DFT results

Formula & System & Functional & ECN(Ba) & Mean interatomic distance from Ba to its bonded neighbors [angstrom] & ECN(Hf) & Mean interatomic distance from Hf to its bonded neighbors [angstrom] & ECN(Zr) & Mean interatomic distance from Zr to its bonded neighbors [angstrom] \\
\hline
polar orthorhombic (Pca21) Hf0.5Zr0.5O2 with Ba on 6.25% of the cation sites and compensating vacancies on 3.12% of the O sites & (001) film at 0% biaxial strain, one quasi-random Hf15Zr15Ba2O62 cell & r2SCAN+rVV10 & 6.8 & 2.607 & 6.6 & 2.127 & 6.4 & 2.138 \\